Within r²SCAN shifted to the HSE06 gap, CsOsO3N [Pnma, no. 62] is found to have an onset of direct absorption at 1 per μm of 4.44 eV, a calculated onset above band gap of 0.13 eV, an onset of direct absorption at 10 per μm of 4.50 eV, a direct absorption at 589 nm of 0.00 per μm and an efficiency of an ideal solar cell 0.5 μm thick by direct absorption of 0.0 %. Within r²SCAN+rVV10, K3Pu2SbTe6 [C2/m, no. 12] is found to have a formation energy of -1.17 eV/atom. Within r²SCAN+rVV10, CsRbMoS4 [P2_1/m, no. 11] is found to have an electron density of states mass of 5.3 m_e, an effective density of conduction states at 300 K of 3e+20 per cm³, a distance to the next conduction band of 0.00 eV, a hole mass of 1.6 m_e, a hole density of states mass of 3.2 m_e and an effective density of valence states at 300 K of 1.5e+20 per cm³. Within DFT-r2SCAN, Sc6TiSe8 [Fm-3m, no. 225] is found to have a mean Bader basin volume (Sc) of 11.2 Å³, a mean Bader basin volume (Ti) of 11.9 Å³ and a mean Bader basin volume (Se) of 29.9 Å³. Within r²SCAN+rVV10, C12H11NO3 [P-1, no. 2] is found to have an energy above hull of 204 meV/atom, a cohesive energy of 5.10 eV/atom and a density of 1.50 g/cm³. Within r²SCAN with spin–orbit coupling, double perovskite Ca2ScSbO6 is found to have a r2SCAN gap with the coupling of 4.60 eV. Within r²SCAN+rVV10, Hf3SbS8 [R-3m, no. 166] is found to have a states at Fermi level with spin-orbit coupling of 0.14 per eV per atom. Ta2NbRh [Ama2, no. 40] was studied in DFT-r2SCAN, where its nearest neighbours (Ta–Nb) equals 2.56 Å, its nearest neighbours (Ta–Ta) equals 2.58 Å and its nearest neighbours (Ta–Rh) equals 2.86 Å. Within r²SCAN+rVV10, AgSe2Br [P21/c] is found to have a mean Bader basin volume (Ag) of 21.0 Å³, a mean Bader basin volume (Se) of 25.5 Å³ and a mean Bader basin volume (Br) of 33.5 Å³. Y4Cu3Au [Pmm2] was studied in DFT-r2SCAN, where its absorption of a small sphere in water (400 to 700 nm) equals 29 μm²/μm³ and its absorption of a small sphere in water (700 to 1350 nm) equals 5.8 μm²/μm³. LaZnGa [P63/mmc] was studied in DFT-r2SCAN, where its plasma frequency equals 2.81 eV, its rms Fermi velocity equals 4.50 ×10⁵ m/s, its resistivity times mean free path equals 31.1 ×10⁻¹⁶ Ω m², its lowest plasma frequency equals 2.08 eV, its highest plasma frequency equals 3.12 eV and its resistivity times mean free path along best axis equals 28.3 ×10⁻¹⁶ Ω m². Within DFT-r2SCAN, LaTi2Ni2 [I4/mmm, no. 139] is found to have a shear modulus of 34.0 GPa, a Young's modulus of 91.5 GPa, a Poisson ratio of 0.35, a density of 6.41 g/cm³, a hydrostatic bulk modulus of 97.7 GPa and a universal anisotropy index of 0.49. Zr4Rh3Cu [Pmmm, no. 47] was studied in DFT-r2SCAN, where its states at the Fermi level per eV per atom of its element (Zr 4d) equals 0.84, its states at the Fermi level per eV per atom of its element (Rh 4d) equals 0.56 and its states at the Fermi level per eV per atom of its element (Cu 3d) equals 0.099. SrAu6Si [R-3m, no. 166] was studied in DFT-r2SCAN, where its states at Fermi level with spin-orbit coupling equals 0.40 per eV per atom. Within DFT-r2SCAN, Ba3In4Ge4 [Immm, no. 71] is found to have a states at the Fermi level per eV per atom of its element (Ba 5d) of 0.22, a states at the Fermi level per eV per atom of its element (In 5s) of 0.12, a states at the Fermi level per eV per atom of its element (In 5p) of 0.19, a states at the Fermi level per eV per atom of its element (Ge 4s) of 0.063 and a states at the Fermi level per eV per atom of its element (Ge 4p) of 0.21. Within r²SCAN+U, Mg14NiMnO16 [P4/mmm, no. 123] is found to have a hole mass (in the ab plane) of 30 m_e and a hole mass (along c) of 1.1 m_e.